Simulation summary

formula, symmetry, case, theory, remark, result
MgLa2Al, Fm-3m, -, HSE06, -, electronic DOS in a window of about ±0.2 eV centered on the Fermi energy 0.586 states/eV per atom; Fermi-surface average of vF 3.145 10⁵ m/s
ordered Sn0.125Si0.875, P3m1, under uniaxial strain of -1.6% in the [1-100] direction, r2SCAN, -, electronic DOS in a window of about ±0.2 eV centered on the Fermi energy 0.063 states/eV per atom; energy difference ΔE with respect to the unstrained lattice 2.310 meV/atom; tension-positive uniaxial stress -2.150 GPa
YAuGa, P63mc, on the lattice of YAuSi, PBEsol, -, electronic DOS in a window of about ±0.2 eV centered on the Fermi energy 0.713 states/eV per atom
TiMn2Ga, Fm-3m, -, r2SCAN, doubtful, electronic DOS in a window of about ±0.2 eV centered on the Fermi energy 0.707 states/eV per atom; Fermi-surface average of vF 4.161 10⁵ m/s; spin polarization P close to the Fermi level -27.06 %; maximum local spin moment 3.259 Bohr magnetons
SnGe3, P-4m2, -0.5% biaxial strain in the (001) plane, r2SCAN, -, electronic DOS in a window of about ±0.2 eV centered on the Fermi energy 0.030 states/eV per atom; energy difference ΔE with respect to the unstrained lattice 0.669 meV/atom; avg. in-plane stress (+ = tension) -0.569 GPa
MgRh5, R32, at 12 GPa, HISS, -, electronic DOS in a window of about ±0.2 eV centered on the Fermi energy 0.797 states/eV per atom
Pt2AgGa2, P-3m1, cell parameters taken from Pt2ZnGa2, WC, -, electronic DOS in a window of about ±0.2 eV centered on the Fermi energy 0.320 states/eV per atom
SrLaCo2N2, P-4m2, cell parameters taken from SrLaRh2N2, PBEsol, -, electronic DOS in a window of about ±0.2 eV centered on the Fermi energy 0.781 states/eV per atom; spin polarization P close to the Fermi level -26.62 %; maximum local spin moment 0.379 Bohr magnetons
RuZn2Ga, P63/mmc, -, SOGGA, -, electronic DOS in a window of about ±0.2 eV centered on the Fermi energy 0.443 states/eV per atom
ScAgZn2, Fm-3m, -, r2SCAN, -, electronic DOS in a window of about ±0.2 eV centered on the Fermi energy 0.352 states/eV per atom; Fermi-surface average of vF 6.239 10⁵ m/s
TiMnIrNi, Pmmm, -, PBEsol+SOC, not the ground state, electronic DOS in a window of about ±0.2 eV centered on the Fermi energy 0.789 states/eV per atom; maximum local spin moment 3.148 Bohr magnetons; largest absolute orbital contribution to an atom's magnetic moment 0.040 Bohr magnetons
Sr2BiCl2, I4/mmm, -, r2SCAN, -, electronic DOS in a window of about ±0.2 eV centered on the Fermi energy 0.213 states/eV per atom
Ba3InO, Pm-3m, -, r2SCAN, -, electronic DOS in a window of about ±0.2 eV centered on the Fermi energy 0.940 states/eV per atom; isotropically averaged Drude plasma energy 3.205 eV; direction-averaged ρλ 16.64 10⁻¹⁶ Ω m²
Ni3Sn, I4/mmm, -, PBEsol, -, electronic DOS in a window of about ±0.2 eV centered on the Fermi energy 0.641 states/eV per atom; Fermi-surface average of vF 3.951 10⁵ m/s; isotropically averaged Drude plasma energy 5.083 eV; unscreened plasma energy in the basal plane 4.333 eV; intraband plasma frequency ωp (E ∥ c) 6.321 eV; direction-averaged ρλ 9.285 10⁻¹⁶ Ω m²
HfRh2Ga, I4/mmm, -, PBEsol+SOC, -, electronic DOS in a window of about ±0.2 eV centered on the Fermi energy 0.272 states/eV per atom; Fermi-surface average of vF 6.798 10⁵ m/s
TiOs2Ge, Fm-3m, -, r2SCAN, -, electronic DOS in a window of about ±0.2 eV centered on the Fermi energy 0.023 states/eV per atom
Ti5Pt3, P-4m2, -, r2SCAN, -, electronic DOS in a window of about ±0.2 eV centered on the Fermi energy 0.693 states/eV per atom
Zr3Ga, Pmmn, -, r2SCAN, -, electronic DOS in a window of about ±0.2 eV centered on the Fermi energy 0.838 states/eV per atom
MgLaPt2P2, P-3m1, cell parameters taken from MgLaNi2P2, N12, -, electronic DOS in a window of about ±0.2 eV centered on the Fermi energy 0.372 states/eV per atom
In3Sb2, P-3m1, -, LDA (VWN), -, electronic DOS in a window of about ±0.2 eV centered on the Fermi energy 0.356 states/eV per atom
ZrTiTe4, P2/m, +1.2% biaxial strain in the (100) plane, LDA, -, electronic DOS in a window of about ±0.2 eV centered on the Fermi energy 0.348 states/eV per atom; energy difference ΔE with respect to the unstrained lattice 2.256 meV/atom; avg. in-plane stress (+ = tension) 1.169 GPa
Pt2AgCu5, I4/mmm, -, PBEsol, -, electronic DOS in a window of about ±0.2 eV centered on the Fermi energy 0.384 states/eV per atom; shear modulus (VRH average) 59.09 GPa; Hill Young's modulus EH 160.5 GPa; C11 284.0 GPa; C12 117.1 GPa; C13 172.2 GPa
Ta2BeCo3, R-3m, -, OFR2, -, electronic DOS in a window of about ±0.2 eV centered on the Fermi energy 0.936 states/eV per atom
rutile RuO2, -, +3% (110) biaxial strain, LDA, -, electronic DOS in a window of about ±0.2 eV centered on the Fermi energy 0.625 states/eV per atom; energy difference ΔE with respect to the unstrained lattice 38.72 meV/atom; avg. in-plane stress (+ = tension) 19.65 GPa
Nb3Ru, Fm-3m, -, HISS, -, electronic DOS in a window of about ±0.2 eV centered on the Fermi energy 0.487 states/eV per atom; Fermi-surface average of vF 5.983 10⁵ m/s
Pt3Ni2Cd, P4/mmm, -, r2SCAN, -, electronic DOS in a window of about ±0.2 eV centered on the Fermi energy 0.754 states/eV per atom; spin polarization P close to the Fermi level -58.86 %; maximum local spin moment 0.979 Bohr magnetons
MoMnFeAl, P4mm, +3.6% (100) biaxial strain, LDA, -, electronic DOS in a window of about ±0.2 eV centered on the Fermi energy 0.489 states/eV per atom; Fermi-surface average of vF 2.607 10⁵ m/s; energy difference ΔE with respect to the unstrained lattice 39.73 meV/atom; avg. in-plane stress (+ = tension) 14.35 GPa
HfNbInAl, P4mm, -, TM, -, electronic DOS in a window of about ±0.2 eV centered on the Fermi energy 0.478 states/eV per atom; Fermi-surface average of vF 4.106 10⁵ m/s
PtAg5, P-6m2, -, TM, -, electronic DOS in a window of about ±0.2 eV centered on the Fermi energy 0.331 states/eV per atom; total energy with respect to the P-62m structure -14.50 meV/atom
Ge7C, Pm, -, PBEsol, -, electronic DOS in a window of about ±0.2 eV centered on the Fermi energy 0.117 states/eV per atom; shear modulus (VRH average) 51.75 GPa; Hill Young's modulus EH 127.7 GPa; Hill-averaged Poisson ratio 0.234; empirically estimated Vickers hardness 7.814 GPa; aggregate compressional wave velocity VP 5.211 km s⁻¹
Nb8Au, I4/mmm, -, HSE06, -, electronic DOS in a window of about ±0.2 eV centered on the Fermi energy 0.693 states/eV per atom
Mg2NiAg, P4/mmm, -, SCAN+rVV10, -, electronic DOS in a window of about ±0.2 eV centered on the Fermi energy 0.437 states/eV per atom; Fermi-surface average of vF 6.747 10⁵ m/s